formula, case, method, remark, result
dissociation of BH2N(C(CH3)(NCH3))(CH3)* into Me-amd* and BH2* on Ru(10-15), "Me-amd: N,N'-dimethylacetamidinate", rev-vdW-DF2, not checked against measurements, ΔE of reaction with adsorbates at infinite separation -0.25 eV
a-InGaZnO4 cooled at a rate of 3 × 10¹² K/s, "O atom (bonded to 2 In and 2 Zn at 1.97 to 2.19 Å), defect-free, quenched sample 7", DFT (r2SCAN), such values missed their lab check; a learned potential made the glass, ¹⁷O quadrupolar coupling constant C_Q 2.80 MHz; asymmetry parameter η of the electric field gradient tensor 0.32